RPBE gives Dion–Jacobson layered perovskite CsLaNb$_{2}$O$_{7}$ (+1% uniaxial strain parallel to [100]) an electron effective mass m* of 0.51 mₑ.
PBEsol+D3(BJ) predicts that HgBe3S2Se2 in Pmm2 (+2% biaxial strain in the (010) plane) has an electron effective mass m* of 0.22 mₑ.